Computed values

* SrCa2SSe2 [Immm], (001)-plane biaxial strain: -3.6%: r2SCAN first-shell S bond distance (max.) 2.914 Å, out-of-plane strain normal to (001) 2.361 %
* NbAsS [Immm], uniaxial strain ∥ [001]: +1.5%: PBEsol first-shell S bond distance (max.) 2.641 Å, avg. transverse strain εT -0.498 %